{"compound": "indium aluminum oxide (InAlO3)", "space_group": "Pnma, No. 62", "system": "T = 300 K", "method": "r²SCAN", "frequency below which heat is carried (50%) [cm-1]": 74, "frequency below which heat is carried (90%) [cm-1]": 313}
{"compound": "NbPtGa intermetallic", "space_group": "F-43m, No. 216", "system": "T = 600 K", "method": "r²SCAN", "frequency below which heat is carried (50%) [cm-1]": 71, "frequency below which heat is carried (90%) [cm-1]": 145}
{"compound": "BaErCuS3", "space_group": "Cmcm", "system": "at 600 K", "method": "r²SCAN", "frequency below which heat is carried (50%) [cm-1]": 56, "frequency below which heat is carried (90%) [cm-1]": 111}
{"compound": "YCuO3", "space_group": "Pnma", "system": "at 300 K", "method": "r²SCAN", "frequency below which heat is carried (50%) [cm-1]": 80, "frequency below which heat is carried (90%) [cm-1]": 207}
{"compound": "MgAl2Te3Se", "space_group": "P1, No. 1", "system": "T = 300 K", "method": "r2SCAN+rVV10", "frequency below which heat is carried (50%) [cm-1]": 35, "frequency below which heat is carried (90%) [cm-1]": 82}
{"compound": "WSb2O6", "space_group": "P2_1, No. 4", "system": "T = 300 K", "method": "r²SCAN", "frequency below which heat is carried (50%) [cm-1]": 49, "frequency below which heat is carried (90%) [cm-1]": 311}
{"compound": "indium aluminum chromium oxide (In2AlCrO6)", "space_group": "R3, No. 146", "system": "T = 600 K", "method": "r2SCAN+U", "frequency below which heat is carried (50%) [cm-1]": 72, "frequency below which heat is carried (90%) [cm-1]": 145}
{"compound": "calcium hafnium nitride (CaHfN2)", "space_group": "R-3m, No. 166", "system": "T = 300 K", "method": "r²SCAN", "frequency below which heat is carried (50%) [cm-1]": 104, "frequency below which heat is carried (90%) [cm-1]": 280}
{"compound": "bismuth indium selenide (BiIn2Se4)", "space_group": "Imma, No. 74", "system": "T = 300 K", "method": "r2SCAN+rVV10", "frequency below which heat is carried (50%) [cm-1]": 22, "frequency below which heat is carried (90%) [cm-1]": 98}
{"compound": "pyrite-type PdN2", "system": "T = 600 K", "method": "r²SCAN", "frequency below which heat is carried (50%) [cm-1]": 90, "frequency below which heat is carried (90%) [cm-1]": 135}
{"compound": "cobalt tin oxide (CoSn2O5)", "space_group": "Cmcm, No. 63", "system": "T = 600 K", "method": "r2SCAN+U", "frequency below which heat is carried (50%) [cm-1]": 59, "frequency below which heat is carried (90%) [cm-1]": 253}
{"compound": "Ca3(BO3)As", "space_group": "P6_3/mmc, No. 194", "system": "T = 300 K", "method": "r²SCAN", "frequency below which heat is carried (50%) [cm-1]": 72, "frequency below which heat is carried (90%) [cm-1]": 195}
{"compound": "CaCuAs", "space_group": "P63/mmc", "system": "at 600 K", "method": "r²SCAN", "frequency below which heat is carried (50%) [cm-1]": 71, "frequency below which heat is carried (90%) [cm-1]": 138}
{"compound": "Lu4Hf3O12", "space_group": "P-1", "system": "at 600 K", "method": "r²SCAN", "frequency below which heat is carried (50%) [cm-1]": 51, "frequency below which heat is carried (90%) [cm-1]": 158}
{"compound": "iron niobium telluride (FeNbTe3)", "space_group": "P2_1/m, No. 11", "system": "T = 300 K", "method": "r2SCAN+rVV10", "frequency below which heat is carried (50%) [cm-1]": 38, "frequency below which heat is carried (90%) [cm-1]": 78}
{"compound": "CoSnF6", "space_group": "R-3", "system": "at 300 K", "method": "r2SCAN+U", "frequency below which heat is carried (50%) [cm-1]": 59, "frequency below which heat is carried (90%) [cm-1]": 143}
{"compound": "SrSi7P10", "space_group": "P1, No. 1", "system": "T = 600 K", "method": "r²SCAN", "frequency below which heat is carried (50%) [cm-1]": 90, "frequency below which heat is carried (90%) [cm-1]": 305}
{"compound": "Al4Sb3As", "space_group": "P-43m, No. 215", "system": "T = 600 K", "method": "r2SCAN+rVV10", "frequency below which heat is carried (50%) [cm-1]": 49, "frequency below which heat is carried (90%) [cm-1]": 96}
{"compound": "SrIn2Se2S2", "space_group": "Cccm, No. 66", "system": "T = 600 K", "method": "r2SCAN+rVV10", "frequency below which heat is carried (50%) [cm-1]": 34, "frequency below which heat is carried (90%) [cm-1]": 96}
{"compound": "Sr3Si2B6O16", "space_group": "P-1, No. 2", "system": "T = 300 K", "method": "r²SCAN", "frequency below which heat is carried (50%) [cm-1]": 71, "frequency below which heat is carried (90%) [cm-1]": 278}
{"compound": "MgFeCr4O8", "space_group": "Cm", "system": "at 600 K", "method": "r2SCAN+U", "frequency below which heat is carried (50%) [cm-1]": 70, "frequency below which heat is carried (90%) [cm-1]": 243}
{"compound": "thiospinel CoRh2S4", "space_group": "Fd-3m", "system": "at 600 K", "method": "r²SCAN", "frequency below which heat is carried (50%) [cm-1]": 68, "frequency below which heat is carried (90%) [cm-1]": 115}
{"compound": "AgCuHgSiSe4", "space_group": "I-4, No. 82", "system": "T = 300 K", "method": "r²SCAN", "frequency below which heat is carried (50%) [cm-1]": 20, "frequency below which heat is carried (90%) [cm-1]": 72}
{"compound": "magnesium gallium sulfide (Mg2Ga2S5)", "space_group": "P-3m1, No. 164", "system": "T = 600 K", "method": "r2SCAN+rVV10", "frequency below which heat is carried (50%) [cm-1]": 79, "frequency below which heat is carried (90%) [cm-1]": 151}